DD-PBE0 on HSE06 geometries gives a vacancy–Ge defect pair (v<sub>Al</sub>–Ge<sub>Al</sub>) in w-AlN (charge +1, spin 3/2, about Cs symmetry, nucleus: Al with 4 N at 1.87 to 1.88 Å, 1.88 Å from the atom with the most spin, mean of 2 alike) (remark: the sign means little, as η is near 1) a quadrupole coupling eQVzz/h of ²⁷Al of -2.76 MHz.
DFT-r2SCAN gives an O atom (bonded to 1 In, 1 Ga and 2 Zn; 3.59 Å from the defect) at an O vacancy (charge 0; the missing O was bonded to 2 Ga and 2 Zn; nearest metals Zn at 1.5 Å, Ga at 1.5 Å, Zn at 2.3 Å, Ga at 2.3 Å and Ga at 3.5 Å) in amorphous phase of In-Ga-Zn-O with 1:3:2 cation stoichiometry (remark: not checked against measurements; a learned potential made the glass; with the core hole its sign may differ) an initial-state O 1s binding-energy shift (relative to its element's mean in the defect-free film) of -0.17 eV and an initial-state O 1s binding-energy shift (relative to the same atom without the defect) of 0.18 eV.
HSE06 ΔSCF on r2SCAN+rVV10 geometries predicts that a C atom (bonded to 3 H and N; one of 6 alike) of intact adsorbed HfCp(NMe2)3 on clean (001) face of HfO<sub>2</sub> in the monoclinic phase (coverage 0.95 per nm²) (remark: not checked against measurements; the surface is metastable, as it has a lower form; partly dissociated, with a bond stretched by over 18%; a bond of the surface opens) has a core-level C 1s binding-energy shift (relative to C bonded to 3 H and N in gaseous HfCp(NMe2)3) of -0.26 eV.
r2SCAN+rVV10 gives HfCp2Cl2 adsorbed on hydroxylated monoclinic ZrO2(-111), with 4.5 bridging OH per nm² (coverage 0.75 per nm², intact) (remark: partly dissociated, with a bond stretched by over 18%; at best metastable, as a reacted form is lower in r2SCAN+rVV10; a bond of the surface opens) a deformation energy of the surface of 1.75 eV, a deformation energy of the adsorbate of 3.13 eV and an interaction energy of the deformed adsorbate and surface of -6.61 eV.